Simulation summary

ruthenium monosilicide (Pm-3m, #221), strained along the (111) plane normal, no lateral cell relaxation | DFT-r2SCAN (remark: past the first instability in r2SCAN) | Ru-Si bond length (most elongated bond of this type) under a tensile strain of 9%: 2.750 Å | Ru-Si bond length (most elongated bond of this type) under a tensile strain of 12%: 2.826 Å | Ru-Si bond length (most elongated bond of this type) under a tensile strain of 15%: 2.901 Å | Ru-Si bond length (most elongated bond of this type) under a tensile strain of 18%: 2.977 Å | Ru-Si bond length (most elongated bond of this type) under a tensile strain of 21%: 3.053 Å | Ru-Si bond length (most elongated bond of this type) under a tensile strain of 24%: 3.128 Å